DFT results

Calculations on N grain-boundary diffusion in fcc Rh along the Σ5 (210)[001] symmetric tilt boundary with RPBE (remark: the same calculation in r2SCAN missed its lab check) yield a migration barrier of the interstitial N (along [001]) of 0.57 eV and a migration barrier of the interstitial N (along [1-20]) of 0.76 eV.